Fe$_{4}$Ir intermetallic (I4/m, #87) | r2SCAN | net spin moment: 2.34 μB per atom
Ru$_{2}$FeAl intermetallic (Fm$\bar{3}$m, #225), (110) biaxial strain, ε = -1.6% | PBEsol (remark: not the ground state) | net spin moment: 0.74 μB per atom